Simulation summary

Calculations on α-sodium vanadium oxyphosphate with r²SCAN+U yield a compression modulus of 100 GPa.
With r²SCAN, we obtain for ordered In0.5GaAl0.5O3 (C2/c) a compression modulus of 182 GPa.
With r²SCAN, we obtain for silver magnesium palladium fluoride (AgMgPdF6) (C2/c) a compression modulus of 51 GPa.
With r²SCAN, we obtain for the Ti-Ni-Zn compound Ti8NiZn3 (P4/mmm) a compression modulus of 128 GPa.
Calculations on Ga4BiAs3 (Amm2) with r²SCAN+rVV10 yield a compression modulus of 64 GPa.
With r²SCAN+rVV10, we obtain for BaLa3S4 (P63/mmc) a compression modulus of 74 GPa.
Calculations on ScRhIr6 (Fm-3m) with r²SCAN yield a compression modulus of 309 GPa.
Calculations on NdNiSi2 (Cmcm) with r²SCAN yield a compression modulus of 123 GPa.